First-principles data

Hg3NaCs4F12 (Im-3m, cubic); r²SCAN; Hg-5d N(E_F) per eV per Hg atom 0.61; F-2p N(E_F) per eV per F atom 0.29
La6RuIr2Pd (R3); r²SCAN; La-5d N(E_F) per eV per La atom 0.47; La-4f N(E_F) per eV per La atom 0.048; Ru-4d N(E_F) per eV per Ru atom 0.20; Ir-5d N(E_F) per eV per Ir atom 0.12; Pd-4d N(E_F) per eV per Pd atom 0.066
GaCa2Si3 (Fmmm, orthorhombic); r²SCAN; Ca-3d N(E_F) per eV per Ca atom 0.44; Ga-4s N(E_F) per eV per Ga atom 0.11; Ga-4p N(E_F) per eV per Ga atom 0.28; Si-3p N(E_F) per eV per Si atom 0.24
In3Ir2NiMg3 (P-62m, hexagonal); r²SCAN; Ni-3d N(E_F) per eV per Ni atom 0.48; Ir-5d N(E_F) per eV per Ir atom 0.43; In-5s N(E_F) per eV per In atom 0.080; In-5p N(E_F) per eV per In atom 0.42
CuYRbSe3 (P21/m, monoclinic); r2SCAN+rVV10; Y-4d N(E_F) per eV per Y atom 0.12; Cu-3d N(E_F) per eV per Cu atom 0.89; Se-4p N(E_F) per eV per Se atom 0.81
Ru2ScSb (Fm-3m, cubic); r²SCAN; Sc-3d N(E_F) per eV per Sc atom 0.005; Ru-4d N(E_F) per eV per Ru atom 0.076; Sb-5s N(E_F) per eV per Sb atom 0.00; Sb-5p N(E_F) per eV per Sb atom 0.006
MgCu9Sb2 (R-3m); r²SCAN; Cu-3d N(E_F) per eV per Cu atom 0.075; Sb-5s N(E_F) per eV per Sb atom 0.022; Sb-5p N(E_F) per eV per Sb atom 0.42
GaRuEu (P4/nmm, tetragonal); r²SCAN; Eu-5d N(E_F) per eV per Eu atom 0.42; Eu-4f N(E_F) per eV per Eu atom 1.46; Ru-4d N(E_F) per eV per Ru atom 0.93; Ga-4s N(E_F) per eV per Ga atom 0.047; Ga-4p N(E_F) per eV per Ga atom 0.37
ZnPt2La2 (P4/mbm, tetragonal); r²SCAN; La-5d N(E_F) per eV per La atom 0.94; La-4f N(E_F) per eV per La atom 0.10; Pt-5d N(E_F) per eV per Pt atom 0.14; Zn-3d N(E_F) per eV per Zn atom 0.005
NaCl-type BiNd; r2SCAN+rVV10; Nd-5d N(E_F) per eV per Nd atom 0.14; Bi-6s N(E_F) per eV per Bi atom 0.00; Bi-6p N(E_F) per eV per Bi atom 0.096
CuRhCoNb (F-43m, cubic); r²SCAN; Nb-4d N(E_F) per eV per Nb atom 0.42; Co-3d N(E_F) per eV per Co atom 0.34; Rh-4d N(E_F) per eV per Rh atom 0.23; Cu-3d N(E_F) per eV per Cu atom 0.10
ThAcTe6 (Amm2, orthorhombic); r2SCAN+rVV10; Ac-6d N(E_F) per eV per Ac atom 0.033; Ac-5f N(E_F) per eV per Ac atom 0.024; Th-6d N(E_F) per eV per Th atom 0.081; Th-5f N(E_F) per eV per Th atom 0.15; Te-5s N(E_F) per eV per Te atom 0.013; Te-5p N(E_F) per eV per Te atom 0.21
SrPd2Zn3 (Cmcm); r²SCAN; Sr-4d N(E_F) per eV per Sr atom 0.63; Pd-4d N(E_F) per eV per Pd atom 0.13; Zn-3d N(E_F) per eV per Zn atom 0.007
AlMg2 (Cmcm, orthorhombic); r²SCAN; Al-3p N(E_F) per eV per Al atom 0.44
Fe5NbTi2B2 (P4/mbm, tetragonal); r²SCAN; Ti-3d N(E_F) per eV per Ti atom 0.18; Nb-4d N(E_F) per eV per Nb atom 0.12; Fe-3d N(E_F) per eV per Fe atom 0.62; B-2p N(E_F) per eV per B atom 0.078
Au4MgSr2Si3 (P-4m2, tetragonal); r²SCAN; Sr-4d N(E_F) per eV per Sr atom 0.59; Au-5d N(E_F) per eV per Au atom 0.12; Si-3p N(E_F) per eV per Si atom 0.50
IrRhMn2 (I4/mmm, tetragonal); r²SCAN; Mn-3d N(E_F) per eV per Mn atom 0.36; Rh-4d N(E_F) per eV per Rh atom 0.74; Ir-5d N(E_F) per eV per Ir atom 0.79
Rh5AgS8 (F-43m, cubic); r²SCAN; Ag-4d N(E_F) per eV per Ag atom 0.16; Rh-4d N(E_F) per eV per Rh atom 0.44; S-3p N(E_F) per eV per S atom 0.37
AuCu4Sr2Ge3 (P-4m2, tetragonal); r²SCAN; Sr-4d N(E_F) per eV per Sr atom 0.37; Cu-3d N(E_F) per eV per Cu atom 0.14; Au-5d N(E_F) per eV per Au atom 0.097; Ge-4s N(E_F) per eV per Ge atom 0.031; Ge-4p N(E_F) per eV per Ge atom 0.59
In3AgPt12 (P4/mmm, tetragonal); r²SCAN; Pt-5d N(E_F) per eV per Pt atom 1.01; Ag-4d N(E_F) per eV per Ag atom 0.27; In-5s N(E_F) per eV per In atom 0.20; In-5p N(E_F) per eV per In atom 0.12
AgNb5 (Cmmm, orthorhombic); r²SCAN; Nb-4d N(E_F) per eV per Nb atom 0.89; Ag-4d N(E_F) per eV per Ag atom 0.14
VNiPt2 (I4/mmm); r²SCAN; V-3d N(E_F) per eV per V atom 1.30; Ni-3d N(E_F) per eV per Ni atom 0.90; Pt-5d N(E_F) per eV per Pt atom 0.37
Cu2AsO4 (I41/amd, tetragonal); r2SCAN+U; Cu-3d N(E_F) per eV per Cu atom 0.98; As-4s N(E_F) per eV per As atom 0.018; As-4p N(E_F) per eV per As atom 0.048; O-2p N(E_F) per eV per O atom 0.15
LaCuIn4 (Cmcm); r²SCAN; La-5d N(E_F) per eV per La atom 0.49; La-4f N(E_F) per eV per La atom 0.12; Cu-3d N(E_F) per eV per Cu atom 0.073; In-5s N(E_F) per eV per In atom 0.080; In-5p N(E_F) per eV per In atom 0.21